Computed values

| crystal | symmetry | theory | birefringence | refractive index |
|---|---|---|---|---|
| Li2HfO3 | C2/c | HSE06, of the electrons alone, at long wavelengths | 0.111 | 1.882 |
| TaO2Br | Cmcm | r²SCAN, of the electrons alone, at long wavelengths | 0.277 | 2.261 |
| Ba₂B₃S₆Br | R32, rhombohedral | HSE06, of the electrons alone, at long wavelengths | 0.338 | 1.855 |
| CsRa₂LuS₄ | Cmmm, orthorhombic | r²SCAN, of the electrons alone | 0.031 | 2.135 |
| Ca₂CdAs₂ | Cmc2₁, orthorhombic | r²SCAN, of the electrons alone, at long wavelengths | 0.093 | 3.040 |
| NaTlBr₄ | I4̄2m, tetragonal | r²SCAN, of the electrons alone, at long wavelengths | 0.027 | 1.850 |
| GaTeCl | Cmc2₁, orthorhombic | r²SCAN, of the electrons alone | 0.525 | 2.359 |
| NaAuBr₄ | I4/mcm, tetragonal | r²SCAN, of the electrons alone, at long wavelengths | 0.403 | 2.327 |